Relaxed structures from a DFT study of Si on Al's site near the interface of amorphous Al2O3 on amorphous InGa3Zn2O8

They can include metastable forms and reference structures, such as a clean host or a free molecule. Learned potentials proposed many of the starting structures, and made any amorphous part.

A periodic cell (Al51Ga30In10O158SiZn20, charge +1), relaxed in HSE06:
270
Lattice="11 0 0 0 11 0 0 0 25.3497" pbc="T T T"
Ga 8.366 3.882 0.165
O 0.239 9.876 0.245
O 7.853 9.147 0.252
In 2.577 3.934 0.407
Zn 3.571 0.71 0.674
O 5.963 7.179 0.711
Ga 5.598 5.264 0.94
Ga 9.575 9.029 0.919
Zn 7.984 0.944 1.077
O 3.743 5.544 1.051
Ga 3.243 7.343 1.051
O 5.766 3.218 1.186
O 8.933 5.346 1.23
In 10.927 6.138 1.24
O 1.412 7.687 1.173
O 8.968 2.711 1.545
O 2.936 2.337 1.689
Zn 10.987 2.811 1.685
O 3.242 10.127 1.722
O 0.328 0.906 1.767
Zn 1.366 9.964 1.883
O 8.992 10.542 2.079
O 6.4 0.478 2.164
O 9.838 7.763 2.328
O 0.681 4.454 2.376
Ga 5.977 2.168 2.647
O 3.937 7.821 2.716
O 5.96 5.548 2.793
Zn 8.265 6.411 2.791
Ga 10.232 0.346 3.235
Zn 8.739 3.674 3.226
O 7.26 8.006 3.218
Ga 5.608 7.323 3.354
Ga 3.792 9.874 3.438
In 7.247 10.03 3.41
Ga 2.791 2.049 3.482
O 0.339 9.831 3.612
O 7.274 2.538 3.908
O 4.611 2.569 3.887
Zn 4.768 4.619 3.943
O 0.951 6.733 3.88
Ga 10.698 8.062 3.953
O 2.806 0.362 4.099
Ga 1.227 4.828 4.101
O 9.979 1.907 4.244
O 8.708 5.227 4.293
Zn 2.801 7.138 4.326
O 5.383 9.753 4.325
O 1.722 2.966 4.605
O 3.073 5.212 4.656
O 8.665 10.731 4.839
O 2.935 8.935 4.995
Zn 1.577 10.345 5.137
Ga 8.263 1.57 5.175
O 5.063 7.226 5.15
Ga 5.441 2.478 5.596
O 5.885 4.279 5.637
O 10.014 8.042 5.628
O 0.498 4.722 5.842
Zn 10.675 2.929 5.889
O 6.609 1.144 6.042
Ga 4.591 8.876 5.959
In 7.805 4.981 6.188
O 8.721 2.868 6.491
Zn 4.787 5.883 6.454
In 2.403 3.887 6.552
Zn 10.726 6.364 6.608
In 9.106 9.616 6.664
O 0.541 10.325 6.7
O 4.016 2.469 6.757
O 4.521 10.467 6.958
O 7.083 9.204 7.173
Ga 6.293 10.841 7.369
O 0.939 2.49 7.461
O 9.161 5.737 7.463
O 1.296 7.106 7.491
O 3.583 5.122 7.742
O 6.299 6.027 7.665
Zn 1.473 0.613 7.806
O 4.21 8.075 7.772
Ga 0.822 8.791 7.803
O 8.847 0.284 8.052
Ga 4.434 1.957 8.467
In 8.047 2.237 8.494
O 10.078 8.914 8.492
Ga 3.853 9.818 8.648
O 6.125 1.208 8.662
Zn 2.855 6.731 8.709
In 6.174 7.851 8.765
O 3.158 0.757 8.899
O 2.026 9.578 8.894
Ga 5.466 4.861 8.982
O 7.127 4.009 9.092
Ga 0.368 2.762 9.241
Zn 8.776 5.148 9.24
O 9.646 3.235 9.529
O 5.495 9.746 9.575
O 0.26 0.885 9.692
O 4.488 3.335 9.664
O 1.613 3.981 9.842
Ga 9.604 10.93 9.752
Ga 9.479 7.942 9.937
O 4.858 6.329 9.973
O 7.764 7.342 9.976
Zn 1.94 0.086 10.392
O 10.053 6.263 10.356
O 8.229 1.012 10.538
Zn 6.306 0.265 10.553
O 2.09 6.952 10.626
Ga 3.08 3.38 10.844
O 9.797 9.498 11.001
In 0.729 5.441 11.169
O 2.992 9.815 11.34
O 2.447 1.786 11.541
In 9.143 2.585 11.673
Zn 7.856 6.319 11.755
Ga 4.461 6.377 11.781
Ga 2.21 8.297 11.914
O 10.978 3.553 11.982
O 5.343 1.026 12.065
O 3.57 4.688 12.056
O 8.228 4.459 12.16
O 6.097 6.912 12.428
Zn 3.711 0.146 12.546
O 10.323 1.11 12.846
Ga 1.106 1.566 12.848
Ga 9.871 9.11 12.855
O 3.509 7.475 12.984
O 8.517 7.853 12.964
O 0.647 8.333 13.009
O 0.621 5.654 13.283
Ga 6.204 1.862 13.419
O 2.007 0.088 13.532
O 8.048 2.11 13.618
Ga 6.763 8.247 13.557
O 6.013 3.671 13.685
Al 0.066 4.06 13.698
Al 7.841 4.09 13.845
Zn 4.141 4.151 13.787
O 6.58 10.039 13.794
O 1.308 2.877 14.088
Al 0.722 7.057 14.285
O 9.738 10.033 14.439
Ga 9.468 0.952 14.594
O 9.565 4.03 14.613
O 7.528 5.604 14.809
Al 3.764 7.497 14.829
O 4.24 5.712 15.035
O 5.541 1.363 15.124
O 5.803 7.618 15.104
O 3.4 9.3 15.092
Al 2.044 10.482 15.162
O 2.118 6.78 15.265
O 10.358 7.285 15.34
Al 6.507 10.848 15.327
O 3.332 3.436 15.514
Al 5.911 5.795 15.639
Al 8.8 6.497 15.753
O 8.099 0.381 15.918
O 10.575 1.908 15.898
Al 1.486 2.52 15.861
Al 2.592 5.13 15.902
Al 9.989 9 15.941
O 0.717 9.66 16.045
O 2.329 0.967 16.054
O 0.899 4.282 16.145
O 8.309 8.224 16.094
Al 4.834 2.702 16.175
Al 9.894 3.572 16.408
O 5.873 4.128 16.491
O 5.783 9.812 16.529
Al 6.636 8.22 16.739
Al 4.117 9.364 16.727
O 9.063 5.184 16.948
O 8.178 2.876 16.962
O 4.119 7.657 17.016
O 6.763 6.381 17.181
Al 7.396 4.42 17.366
Al 8.076 1.218 17.483
O 2.726 5.321 17.642
O 2.966 10.201 17.642
O 4.402 1.942 17.666
O 1.641 2.526 17.824
Al 1.211 9.623 17.775
Al 2.776 1.024 17.927
O 10.284 9.113 18.113
O 10.404 3.46 18.231
Al 1.267 4.348 18.234
Al 2.966 6.993 18.167
O 1.5 7.964 18.243
O 6.642 0.629 18.339
O 9.465 0.812 18.5
O 6.944 8.545 18.464
O 0.995 0.192 18.615
Al 0.032 1.804 18.575
O 0.217 5.74 18.59
Al 7.352 6.843 18.931
Al 9.571 5.06 18.959
Al 10.852 7.439 18.956
O 7.597 4.789 19.089
O 9.094 6.866 19.102
Al 5.232 1.559 19.207
Al 6.487 10.077 19.363
Al 9.562 10.242 19.35
O 3.515 0.927 19.679
O 4.853 9.36 19.694
O 3.557 6.832 19.804
O 1.965 4.255 20.044
O 6.038 2.933 20.119
O 6.065 6.462 20.102
O 8.056 10.059 20.232
O 0.573 1.873 20.29
Al 1.096 0.131 20.495
Al 6.237 4.716 20.5
O 5.827 0.483 20.638
O 2.234 9.738 20.632
O 9.886 4.684 20.682
O 0.294 7.496 20.677
Al 5.005 7.837 20.668
Al 3.908 10.483 20.702
Al 3.02 5.492 20.795
O 10.543 10.309 20.781
Al 1.417 3.043 21.223
O 4.454 4.617 21.392
Al 6.643 1.864 21.463
Al 0.145 5.82 21.518
Al 1.836 8.131 21.537
O 6.327 8.565 21.699
O 1.897 6.242 21.928
O 3.696 8.171 21.938
Al 7.691 9.562 21.889
O 8.321 2.333 21.979
O 7.267 4.879 22.022
Al 8.958 4.22 22.137
O 2.785 2.411 22.239
O 1.111 0.358 22.305
O 0.545 3.985 22.401
O 4.047 10.877 22.539
Al 4.207 3.384 22.638
Al 10.723 10.155 22.584
O 9.853 6.047 22.732
O 9.184 9.061 22.716
O 5.706 2.471 22.841
O 7.198 0.051 22.902
O 0.889 8.788 23.048
Al 2.593 0.79 23.052
Al 8.486 1.309 23.439
Al 6.624 5.742 23.421
O 5.058 6.357 23.534
Al 9.349 7.484 23.508
Al 4.287 7.876 23.531
Al 5.509 10.767 23.591
O 10.003 0.468 23.868
O 9.348 3.819 23.921
O 7.619 7.151 23.985
Al 0.112 3.938 24.063
O 5.578 9.048 24.25
O 4.098 3.481 24.402
O 2.134 0.555 24.706
O 2.973 8.073 24.693
O 7.582 1.995 24.819
Al 5.736 2.584 24.751
O 6.716 4.606 24.82
Al 1.098 8.386 24.791
O 5.135 0.873 24.897
O 0.983 5.114 25.037
O 10.312 7.658 24.984
Si 6.748 8.136 25.039
O 0.502 2.56 25.09
Al 0.408 0.737 25.173

A periodic cell (Al51Ga30In10O158SiZn20, net moment 1 μB), relaxed in HSE06:
270
Lattice="11 0 0 0 11 0 0 0 25.3497" pbc="T T T"
Ga 8.369 3.897 0.159
O 7.857 9.145 0.229
O 0.245 9.881 0.232
In 2.568 3.939 0.419
Zn 3.576 0.708 0.677
O 5.949 7.177 0.677
Ga 5.595 5.26 0.94
Ga 9.577 9.035 0.914
O 3.744 5.551 1.031
Ga 3.25 7.353 1.044
Zn 7.99 0.963 1.079
O 5.763 3.221 1.178
O 8.941 5.369 1.197
In 10.94 6.143 1.24
O 1.419 7.69 1.157
O 8.968 2.727 1.531
O 2.944 2.331 1.681
Zn 10.984 2.806 1.692
O 3.245 10.112 1.703
O 0.323 0.903 1.763
Zn 1.365 9.985 1.887
O 6.396 0.483 2.145
O 8.996 10.547 2.056
O 0.718 4.448 2.344
O 9.843 7.769 2.316
Ga 5.972 2.17 2.644
O 3.944 7.819 2.709
O 5.963 5.551 2.782
Zn 8.271 6.411 2.776
Ga 10.218 0.341 3.248
Zn 8.76 3.656 3.244
O 7.26 8.013 3.175
Ga 5.615 7.325 3.356
Ga 3.795 9.866 3.424
In 7.248 10.038 3.4
Ga 2.792 2.049 3.479
O 0.342 9.831 3.608
O 0.953 6.729 3.841
O 7.273 2.54 3.895
O 4.609 2.57 3.883
Zn 4.776 4.623 3.948
Ga 10.7 8.06 3.946
O 2.804 0.354 4.074
Ga 1.234 4.825 4.086
O 9.972 1.939 4.217
O 8.715 5.236 4.276
Zn 2.797 7.137 4.318
O 5.387 9.749 4.312
O 1.72 2.968 4.594
O 3.074 5.219 4.648
O 8.692 10.743 4.807
O 2.944 8.93 4.986
O 5.085 7.224 5.148
Zn 1.585 10.341 5.135
Ga 8.261 1.578 5.171
Ga 5.436 2.478 5.6
O 5.883 4.279 5.633
O 10.022 8.039 5.623
O 0.498 4.735 5.824
Zn 10.67 2.943 5.886
O 6.607 1.134 6.022
Ga 4.603 8.874 5.953
In 7.812 4.993 6.177
O 8.713 2.881 6.484
Zn 4.798 5.886 6.458
In 2.403 3.902 6.552
Zn 10.73 6.367 6.61
In 9.111 9.618 6.656
O 0.567 10.323 6.712
O 4.003 2.463 6.753
O 4.528 10.466 6.954
O 7.082 9.197 7.159
Ga 6.305 10.842 7.362
O 0.929 2.508 7.455
O 9.165 5.743 7.468
O 1.296 7.102 7.507
O 6.313 6.018 7.669
Zn 1.484 0.644 7.775
O 3.598 5.124 7.751
O 4.221 8.068 7.756
Ga 0.831 8.793 7.819
O 8.83 0.287 8.043
Ga 4.424 1.949 8.463
In 8.039 2.249 8.49
O 10.082 8.931 8.507
Ga 3.86 9.807 8.638
O 6.118 1.205 8.658
Zn 2.864 6.737 8.711
In 6.185 7.85 8.758
O 3.145 0.744 8.89
O 2.048 9.524 8.934
Ga 5.463 4.856 8.983
O 7.123 4.012 9.139
Ga 0.362 2.76 9.238
Zn 8.772 5.151 9.239
O 9.642 3.239 9.537
O 5.49 9.736 9.582
O 0.255 0.882 9.692
O 4.484 3.323 9.667
Ga 9.599 10.921 9.741
O 1.61 3.977 9.848
Ga 9.483 7.942 9.943
O 4.857 6.332 9.972
O 7.766 7.346 9.988
Zn 1.923 0.056 10.373
O 10.051 6.263 10.373
Zn 6.305 0.261 10.546
O 8.224 1.003 10.545
O 2.112 6.942 10.653
Ga 3.078 3.375 10.843
O 9.798 9.493 11.017
In 0.732 5.438 11.166
O 2.981 9.824 11.37
O 2.45 1.781 11.55
In 9.133 2.583 11.661
Zn 7.85 6.312 11.751
Ga 4.446 6.382 11.773
Ga 2.208 8.3 11.926
O 10.978 3.54 11.986
O 5.345 1.028 12.07
O 3.569 4.685 12.059
O 8.232 4.457 12.181
O 6.088 6.9 12.436
Zn 3.691 0.183 12.536
Ga 1.094 1.575 12.842
O 10.312 1.114 12.861
Ga 9.865 9.102 12.859
O 3.509 7.475 12.999
O 8.514 7.838 12.988
O 0.646 8.332 13.028
O 0.616 5.648 13.29
Ga 6.204 1.86 13.423
O 1.993 0.103 13.546
O 8.044 2.111 13.64
Ga 6.757 8.238 13.554
O 6.01 3.667 13.708
Al 0.055 4.055 13.691
Zn 4.14 4.152 13.784
O 6.583 10.03 13.804
Al 7.841 4.08 13.857
O 1.295 2.878 14.099
Al 0.722 7.05 14.29
O 9.733 10.027 14.447
Ga 9.466 0.949 14.598
O 9.567 4.032 14.628
O 7.526 5.593 14.827
Al 3.761 7.494 14.833
O 4.237 5.708 15.045
O 5.54 1.358 15.132
O 5.802 7.612 15.112
O 3.392 9.298 15.103
Al 2.038 10.482 15.163
O 2.116 6.775 15.276
Al 6.506 10.844 15.331
O 10.362 7.279 15.352
O 3.329 3.431 15.517
Al 5.907 5.79 15.645
Al 8.803 6.491 15.754
O 8.097 0.375 15.926
O 10.573 1.904 15.915
Al 1.482 2.516 15.866
Al 2.595 5.125 15.907
Al 9.989 8.995 15.942
O 2.325 0.963 16.065
O 8.31 8.216 16.107
O 0.713 9.659 16.053
Al 4.833 2.699 16.176
O 0.903 4.279 16.169
Al 9.892 3.569 16.415
O 5.866 4.125 16.505
O 5.781 9.808 16.534
Al 6.634 8.216 16.742
Al 4.114 9.364 16.733
O 8.174 2.876 16.968
O 9.061 5.184 16.958
O 4.12 7.657 17.024
O 6.756 6.377 17.191
Al 7.393 4.421 17.37
Al 8.072 1.216 17.486
O 2.73 5.319 17.648
O 4.399 1.939 17.668
O 2.965 10.198 17.652
O 1.64 2.523 17.832
Al 1.211 9.621 17.78
Al 2.774 1.022 17.93
O 10.284 9.111 18.123
O 10.4 3.459 18.237
Al 1.264 4.348 18.227
Al 2.965 6.992 18.168
O 1.499 7.961 18.245
O 6.64 0.625 18.341
O 9.463 0.814 18.503
O 6.941 8.542 18.469
O 0.99 0.191 18.617
Al 0.03 1.803 18.573
O 0.214 5.74 18.588
Al 7.349 6.84 18.935
Al 9.57 5.06 18.959
Al 10.85 7.438 18.959
O 7.596 4.787 19.093
O 9.091 6.865 19.108
Al 5.23 1.554 19.209
Al 6.484 10.074 19.369
Al 9.564 10.245 19.352
O 3.511 0.925 19.683
O 4.845 9.36 19.686
O 3.557 6.832 19.805
O 1.96 4.257 20.041
O 6.038 2.927 20.115
O 6.061 6.458 20.103
O 8.059 10.065 20.229
O 0.569 1.874 20.29
Al 1.094 0.133 20.496
Al 6.233 4.711 20.499
O 5.824 0.479 20.636
O 2.226 9.736 20.623
O 9.887 4.682 20.681
O 0.294 7.492 20.677
Al 5.004 7.837 20.663
Al 3.901 10.476 20.701
Al 3.019 5.491 20.793
O 10.542 10.313 20.784
Al 1.415 3.044 21.221
O 4.45 4.608 21.38
Al 6.642 1.859 21.462
Al 0.147 5.817 21.521
Al 1.834 8.134 21.536
O 6.332 8.575 21.676
O 1.901 6.245 21.927
O 3.696 8.186 21.928
Al 7.694 9.568 21.886
O 8.32 2.333 21.969
O 7.266 4.876 22.015
Al 8.956 4.219 22.132
O 2.783 2.413 22.233
O 1.116 0.36 22.301
O 0.547 3.99 22.398
O 4.044 10.88 22.533
Al 4.204 3.387 22.639
Al 10.723 10.161 22.588
O 9.85 6.049 22.727
O 9.185 9.062 22.711
O 5.702 2.473 22.834
O 7.197 0.058 22.892
O 0.892 8.792 23.04
Al 2.595 0.796 23.053
Al 8.488 1.317 23.436
Al 6.622 5.742 23.413
O 5.055 6.359 23.485
Al 9.35 7.486 23.506
Al 4.287 7.878 23.521
Al 5.508 10.771 23.584
O 10.003 0.471 23.857
O 9.348 3.814 23.908
O 7.617 7.152 23.966
Al 0.112 3.939 24.062
O 5.582 9.051 24.229
O 4.092 3.484 24.399
O 2.136 0.562 24.703
Al 5.734 2.587 24.75
O 2.977 8.078 24.68
O 7.577 1.999 24.809
O 6.713 4.609 24.809
Al 1.101 8.39 24.787
O 5.131 0.876 24.885
O 0.984 5.12 25.02
O 10.317 7.666 24.973
Si 6.75 8.137 25.025
O 0.496 2.561 25.084
Al 0.41 0.74 25.178
